First-principles data

rev-vdW-DF2 gives NaYS₄ (No. 125) a mean atomic volume of 20.4 A^3/atom.